Calculated properties

compound & symmetry & functional & result \\
\hline
tetragonal yttrium platinum arsenide Y₅Pt₂As & I4/mcm & DFT (r2SCAN) & distance between the nearest yttrium and platinum atoms 2.91 Å; distance between the nearest yttrium and arsenic atoms 3.22 Å \\
tetragonal Zr₂CoPt₉ intermetallic & P4/mmm & DFT (r2SCAN) & distance between the nearest cobalt and platinum atoms 2.76 Å; nearest-neighbour Pt–Pt distance 2.76 Å; distance between the nearest zirconium and platinum atoms 2.80 Å \\
monoclinic Y₃Au₇Al₄ intermetallic & C2/m & DFT (r2SCAN) & distance between the nearest gold and aluminum atoms 2.51 Å; distance between the nearest yttrium and gold atoms 3.07 Å \\
monoclinic barium neptunium fluoride Ba₂NpF₈ & C2/m & r²SCAN+U & distance between the nearest neptunium and fluorine atoms 2.17 Å; distance between the nearest barium and fluorine atoms 2.62 Å \\